Calculated properties

Formula; System; Theory; Remark; (+1/-1) transition level below the conduction band [eV]
one F atom replacing one O atom in a-InGaZnO₄; at an O site originally bonded to Zn at 1.91 Å, In at 2.09 Å, In at 2.18 Å, In at 2.27 Å; HISS; "a learned potential made the glass; not checked against measurements; one site in one model"; -0.17